Calculated properties

Q: What does PBE+D3(BJ) give for V2O5 (vanadium oxide) in P-1, No. 2?
A: The longest distance from O to its first shell of neighbours is 2.010 Å.

Q: What does PBE give for SrPbGeO4 in P212121 (+2.25% biaxial strain in the (010) plane)?
A: The longest distance from O to its first shell of neighbours is 1.808 Å and the strain normal to the (010) plane is -1.251 %.

Task: estimate the PBE result for V2NbMoO8 (vanadium niobium molybdenum oxide) in Cmmm, No. 65 (biaxially strained by -1% in the (100) plane).
Answer: longest distance from O to its first shell of neighbours 2.027 Å and strain normal to the (100) plane 0.333 %

Task: estimate the r2SCAN result for ordered Mg0.25Zn0.75O in Amm2, No. 38 (-0.8% strain applied along the [010] axis).
Answer: longest distance from O to its first shell of neighbours 1.985 Å and mean transverse strain 0.299 %